Simulation summary

Within r²SCAN+rVV10 with HSE06 band edges, ZrGeTe4(010) [Cmc21] contacted by LaRh2(110) [Fd-3m] (remark: this method failed a lab check: a barrier's change between two metals on one substrate) is found to have an electron barrier of 0.158 eV and a hole barrier of 0.480 eV.
Within r²SCAN with HSE06 band edges, a Ta/Si(110) stack is found to have an electron barrier of 0.459 eV and a hole barrier of 0.660 eV. As measured, Ta on Si has a Schottky barrier for electrons of 0.59 eV (n-type; contact is a silicide of the listed metal).
Within r²SCAN+rVV10 with HSE06 band edges, Sc2O3(110) [Ia-3] contacted by CuS2(110) [Pa-3] (remark: this method failed a lab check: a barrier's change between two metals on one substrate) is found to have an electron barrier of 3.19 eV and a hole barrier of 2.50 eV.
Within r²SCAN+rVV10 with HSE06 band edges, I41md TaP(001) on I41/a HfGeO4(001) (remark: this method failed a lab check: a barrier's change between two metals on one substrate) is found to have an electron barrier of 0.584 eV and a hole barrier of 5.66 eV.
a TiSi2/CdS(0001) stack was studied in r²SCAN with HSE06 band edges (remark: this method failed a lab check: a barrier's change between two contacts on one III–V crystal; this method failed a lab check: a barrier's change between two nitrides or other such compounds on Si or Ge), where its electron barrier equals -0.340 eV and its hole barrier equals 2.50 eV.
GeF2(011) [P212121] contacted by Al(110) [Fm-3m], coincidence cell 3 was studied in r²SCAN+rVV10 with HSE06 band edges (remark: this method failed a lab check: a barrier's change between two metals on one substrate), where its electron barrier equals 2.24 eV and its hole barrier equals 2.90 eV.
Within r²SCAN+rVV10 with HSE06 band edges, C2/m Ni3Sn4(100) on Pnma BaH2(100) (remark: this method failed a lab check: a barrier's change between two metals on one substrate) is found to have an electron barrier of 1.21 eV and a hole barrier of 2.68 eV.
Im-3m Ta(110) on I4/mmm Sr2TiO4(001) was studied in r²SCAN+rVV10 with HSE06 band edges (remark: this method failed a lab check: a barrier's change between two metals on one substrate), where its electron barrier equals -0.0920 eV and its hole barrier equals 3.63 eV.
Fm-3m TiN(100) on 4H SiC(10-10) was studied in r²SCAN+rVV10 with HSE06 band edges (remark: this method failed a lab check: a barrier's change between two metals on one substrate), where its electron barrier equals 1.69 eV and its hole barrier equals 1.45 eV.
Within r²SCAN+rVV10 with HSE06 band edges, LiI(110) [Fm-3m] contacted by NiSi2(110) [Fm-3m] (remark: this method failed a lab check: a barrier's change between two metals on one substrate) is found to have an electron barrier of 2.77 eV and a hole barrier of 2.20 eV.
TiO2(100) [P42/mnm] contacted by TaN(11-20) [P-62m] was studied in r²SCAN+rVV10 with HSE06 band edges (remark: this method failed a lab check: a barrier's change between two metals on one substrate), where its electron barrier equals 0.548 eV and its hole barrier equals 2.83 eV.
Within r²SCAN+rVV10 with HSE06 band edges, Ge2Sb2Te5(0001) [P-3m1] contacted by NbSe2(0001) [P63/mmc] (remark: this method failed a lab check: a barrier's change between two metals on one substrate) is found to have an electron barrier of 0.502 eV and a hole barrier of -0.169 eV.
SrMg2N2(10-11) [P-3m1] contacted by VN(100) [Fm-3m] was studied in r²SCAN+rVV10 with HSE06 band edges (remark: this method failed a lab check: a barrier's change between two metals on one substrate), where its electron barrier equals 1.31 eV and its hole barrier equals 1.64 eV.
Cu2ZnGeS4(110) [I-42m] contacted by YbHg(110) [Pm-3m], coincidence cell 2 was studied in r²SCAN+rVV10 with HSE06 band edges (remark: this method failed a lab check: a barrier's change between two metals on one substrate), where its electron barrier equals 0.613 eV and its hole barrier equals 1.05 eV.
PbTiO3(100) [P4mm] contacted by Cr2AlC(0001) [P63/mmc] was studied in r²SCAN+rVV10 with HSE06 band edges (remark: this method failed a lab check: a barrier's change between two metals on one substrate), where its electron barrier equals 0.293 eV and its hole barrier equals 2.56 eV.
the Mo(110)/1L α-In2Se3 (tetrahedral In down) junction was studied in r²SCAN+rVV10 with HSE06 band edges (remark: the sheet didn't stay whole; this method failed a lab check: a barrier's change between two contacts, against spectra), where its electron barrier equals 0.662 eV and its hole barrier equals 0.876 eV.
Within r²SCAN+rVV10 with HSE06 band edges, GaP(110) [F-43m] contacted by TaMoN(001) [P4/nmm] (remark: this method failed a lab check: a barrier's change between two metals on one substrate) is found to have an electron barrier of 1.53 eV and a hole barrier of 0.681 eV.
Within r²SCAN+rVV10 with HSE06 band edges, Fm-3m Ag(110) on Pmn21 Cu3AsS4(010) (remark: this method failed a lab check: a barrier's change between two metals on one substrate) is found to have an electron barrier of 0.444 eV and a hole barrier of 0.525 eV.
Within r²SCAN+rVV10 with HSE06 band edges, NdRhO3(001) [Pnma] contacted by MgAu(110) [Pm-3m] (remark: this method failed a lab check: a barrier's change between two metals on one substrate; 4f levels left out) is found to have an electron barrier of 0.912 eV and a hole barrier of 1.35 eV.
Ag2BaSnS4(001) [I222] contacted by W(100) [Pm-3n] was studied in r²SCAN+rVV10 with HSE06 band edges (remark: this method failed a lab check: a barrier's change between two metals on one substrate), where its electron barrier equals 0.829 eV and its hole barrier equals 0.492 eV.
the Fe(110)/1L SnS2 junction was studied in r²SCAN+rVV10 with HSE06 band edges (remark: the sheet didn't stay whole; this method failed a lab check: a barrier's change between two contacts, against spectra), where its electron barrier equals 0.450 eV and its hole barrier equals 2.01 eV.
Within r²SCAN with HSE06 band edges, a Cr3Si/Ga2AsP(110) stack (remark: this method failed a lab check: a barrier's change between two contacts on one III–V crystal; this method failed a lab check: a barrier's change between two nitrides or other such compounds on Si or Ge) is found to have an electron barrier of 0.976 eV and a hole barrier of 0.832 eV.
CaSO4(010) [Cmcm] contacted by NbN(100) [Fm-3m] was studied in r²SCAN+rVV10 with HSE06 band edges (remark: this method failed a lab check: a barrier's change between two metals on one substrate), where its electron barrier equals 2.17 eV and its hole barrier equals 6.05 eV.
Within r²SCAN+rVV10 with HSE06 band edges, InGaO3(0001) [P63/mmc] contacted by YMg(100) [Pm-3m] (remark: this method failed a lab check: a barrier's change between two metals on one substrate) is found to have an electron barrier of -0.542 eV and a hole barrier of 3.84 eV.